DFT results

1. clean Si(001)-2×1, calculated in a cell of four dimers, reaction Si2H6(g) → SiH3* + SiH3* (dissociative adsorption; the two halves go to facing atoms of two dimer rows) at whichever two nearby dimer atoms give the lowest path (bare Si and bare Si), 1.18 nm² cell: rev-vdW-DF2//r2SCAN+rVV10 (remark: not checked against measurements) energy of adsorption before reaction, with negative values for bound states -0.60 eV, reaction energy ΔE, separated reactants → product, at the most favorable site found -2.37 eV
2. α-quartz SiO2(0001) with 9.7 geminal silanols per nm², etch step (*O)2SiF2 + MeOH(g) → (*O)SiF2(OCH3) + *OH (MeOH breaking the Si-O back bond), 1.44 nm² cell: rev-vdW-DF2//r2SCAN+rVV10 (remark: not checked against measurements) energy change on adsorption of the intact reactant (negative if bound) -0.78 eV, energy change on forming the product from the separated reactants -0.24 eV